First-principles data

Calculations on WF6 adsorbed on clean molybdenum (110) surface (1.12 nm² supercell, gas pressure 10 Pa) with transition-state theory on optB88-vdW//r2SCAN+rVV10 (remark: not checked against measurements; the adsorbed molecule has a nearly broken bond) yield a log10 of the equilibrium fractional coverage by the intact molecule at 250 °C, ignoring reactions of 0.0.

Calculations on RuO4 adsorbed on a full inhibitor layer of HCOOH (bound by HCOOH → CHO2* + ½ H2; 6.7 per nm²) on clean copper (111) surface (1.48 nm² supercell, gas pressure 10 Pa) with transition-state theory on rev-vdW-DF2//r2SCAN+rVV10 (remark: not checked against measurements; the inhibitors move aside, over an unknown barrier; with estimated vibrations) yield a log10 of the equilibrium fractional coverage by the intact molecule at 250 °C, ignoring reactions of -4.2.